DFT results

The etch step (*O)SiF3 + FNO(g) → *ONO + SiF4(g) (FNO breaking the last Si-O back bond; once the site has reacted with 1 HF) on α-quartz SiO$_2$(0001) surface with 9.7 geminal OH groups per nm² (1.44 nm² cell) was studied in rev-vdW-DF2//r2SCAN+rVV10 (remark: not checked against measurements; a better way to the gas may need less), where its desorption energy E$_{des}$ of the volatile product equals 0.38 eV.